Calculated properties

We ran WC on TiV7O16 (P1, no. 1) (remark: doubtful: it includes the strain energy of another functional's geometry) and found that its mixing energy relative to TiO2 and VO2 in the Pbca structure is 9.813 meV per atom.